DFT results

HSE06 on r2SCAN geometries gives an O atom (bonded to 2 In, 1 Ga and 1 Zn; to 1 In, 1 Ga and 1 Zn without the defect; 3.32 Å from the defect) at an O vacancy holding one H (charge -1; as H on metal; the missing O was bonded to 2 In and 1 Ga; nearest metals In at 1.4 Å, In at 2.1 Å, Ga at 2.7 Å, Ga at 3.2 Å and Zn at 3.2 Å) in low-density amorphous InGaZnO4 (5.53 g/cm³) (remark: such values missed their lab check; a learned potential made the glass; it may ionize in a larger cell; metals trap two of the electrons, and in HSE06 such forms are almost never as stable as charge +1) a quadrupole coupling C_Q of ¹⁷O of 5.11 MHz.